First-principles data

According to r2SCAN+rVV10, RuCp2 adsorbed on GaN(0001), with three Cl for every four top Ga atoms (molecular adsorption, coverage 0.95 nm⁻²) (remark: the gap nearly closes, so it's sensitive to the cell and method; the slab has an unscreened polarization field) has a min. nonbonded d(H···Cl), H in adsorbate, Cl in surface of 2.84 Å.